When rhombohedral YFeO3 (R-3c, rhombohedral) is calculated with BEEF-vdW, the density of states N(E) averaged over approximately E_F ± 0.2 eV is 0.660 states/eV per atom, the spin polarization near the Fermi level is -52.78 % and the maximum site-projected spin moment is 3.157 μB.
We ran DFT-HSE06 on CoPtNi3Al3 (Amm2) (+1% biaxial strain in the (010) plane) and found that its density of states N(E) averaged over approximately E_F ± 0.2 eV is 0.385 states/eV per atom, its strain energy per atom is 2.689 meV/atom and its average in-plane stress (tensile positive) is 3.336 GPa.
When trigonal Sn2PtTe6 (P-3m1, trigonal) (ε_biax = -3.6% in the (10-10) plane, all other strains zero) is calculated with DFT-HSE06, the density of states N(E) averaged over approximately E_F ± 0.2 eV is 0.304 states/eV per atom.
When orthorhombic V2MoC2 (Cmc2_1, orthorhombic) (in the unit cell of V2CrC2) is calculated with TPSS, the density of states N(E) averaged over approximately E_F ± 0.2 eV is 0.537 states/eV per atom.
We ran PBEsol+D3(BJ) on tetragonal I (I4/mmm, tetragonal) (4 GPa) and found that its density of states N(E) averaged over approximately E_F ± 0.2 eV is 0.444 states/eV per atom and its mean magnitude of the group velocity on the Fermi surface is 13.42 10⁵ m/s.
We ran DFT (LDA) on tetragonal CaAg6Ge2 (P4/mmm, tetragonal) (-2% isotropic strain within the (001) plane) and found that its density of states N(E) averaged over approximately E_F ± 0.2 eV is 0.325 states/eV per atom.
When NbMo3C4 (Fmm2) is calculated with DFT-HSE06, the density of states N(E) averaged over approximately E_F ± 0.2 eV is 0.277 states/eV per atom.
When monoclinic Pb2HgSnTeSe3 (Pm, monoclinic) (3 GPa) is calculated with DFT-HSE06, the density of states N(E) averaged over approximately E_F ± 0.2 eV is 0.068 states/eV per atom.
When monoclinic Ca3Cd2Ge4 (C2/m, monoclinic) (in the unit cell of Ca3In2Ge4) is calculated with DFT-r2SCAN, the density of states N(E) averaged over approximately E_F ± 0.2 eV is 0.314 states/eV per atom.
We ran HISS on AgCu5 (P-62m) and found that its density of states N(E) averaged over approximately E_F ± 0.2 eV is 0.227 states/eV per atom.
When monoclinic La4BiSbSe2 (P2/m, monoclinic) is calculated with DFT-r2SCAN, the density of states N(E) averaged over approximately E_F ± 0.2 eV is 0.462 states/eV per atom, the Hill-averaged shear modulus G_H is 34.14 GPa, the modulus of elasticity (Hill average) is 86.32 GPa, the Poisson's ratio (Voigt–Reuss–Hill average) is 0.265, the polycrystalline longitudinal sound velocity is 3.980 km/s and the transverse elastic wave velocity in the polycrystal is 2.252 km/s.
When hexagonal AgGe (P6/mmm, hexagonal) is calculated with DFT (LDA) (remark: doubtful), the density of states N(E) averaged over approximately E_F ± 0.2 eV is 0.467 states/eV per atom.
We ran LAK on Cu6AuSn (P-6m2) and found that its density of states N(E) averaged over approximately E_F ± 0.2 eV is 0.303 states/eV per atom.
When hexagonal V2MoSe4Te2 (P-6m2, hexagonal) is calculated with vdW-DF-cx, the density of states N(E) averaged over approximately E_F ± 0.2 eV is 0.446 states/eV per atom, the spin polarization near the Fermi level is -38.10 % and the maximum site-projected spin moment is 0.979 μB.
We ran BEEF-vdW on orthorhombic Zr2Ti4GeAs2 (Amm2, orthorhombic) and found that its density of states N(E) averaged over approximately E_F ± 0.2 eV is 0.529 states/eV per atom.
When tetragonal LiY2Cu2 (P4/mbm, tetragonal) (2 GPa) is calculated with r2SCAN+rVV10 (remark: doubtful), the density of states N(E) averaged over approximately E_F ± 0.2 eV is 0.772 states/eV per atom.
When LaPd2GeSb (P4/nmm) is calculated with WC, the density of states N(E) averaged over approximately E_F ± 0.2 eV is 0.419 states/eV per atom.
When Co2Ni3Al3 (Amm2) (at 10 GPa) is calculated with DFT-r2SCAN (remark: doubtful: it relaxed to a cell whose proportions differ from the given one's by over 8%), the density of states N(E) averaged over approximately E_F ± 0.2 eV is 0.447 states/eV per atom, the spin polarization near the Fermi level is -11.50 % and the maximum site-projected spin moment is 1.641 μB.
When tetragonal Pt8Li (I4/mmm, tetragonal) is calculated with HISS, the density of states N(E) averaged over approximately E_F ± 0.2 eV is 0.545 states/eV per atom.
When Zr2Pd7 (C2/m) (on the lattice of Zr2Ni7) is calculated with DFT-PBEsol, the density of states N(E) averaged over approximately E_F ± 0.2 eV is 0.551 states/eV per atom.
We ran DFT-r2SCAN on Fe4Pt3Ag2 (C2/m) and found that its density of states N(E) averaged over approximately E_F ± 0.2 eV is 0.590 states/eV per atom, its spin polarization near the Fermi level is -54.53 % and its maximum site-projected spin moment is 3.179 μB.
When EuZnSbF (P4/nmm) is calculated with DFT (LDA), the density of states N(E) averaged over approximately E_F ± 0.2 eV is 2.041 states/eV per atom, the spin polarization near the Fermi level is 98.68 % and the maximum site-projected spin moment is 6.783 μB.
When cubic TiCrIrZn (F-43m, cubic) is calculated with optB88-vdW, the density of states N(E) averaged over approximately E_F ± 0.2 eV is 0.254 states/eV per atom, the mean magnitude of the group velocity on the Fermi surface is 2.278 10⁵ m/s, the spin polarization near the Fermi level is -67.53 % and the maximum site-projected spin moment is 2.782 μB.
When tetragonal CuBeSe2 (I-42d, tetragonal) (+0.5% uniaxial deformation along [110]) is calculated with EV93, the density of states N(E) averaged over approximately E_F ± 0.2 eV is 0.701 states/eV per atom.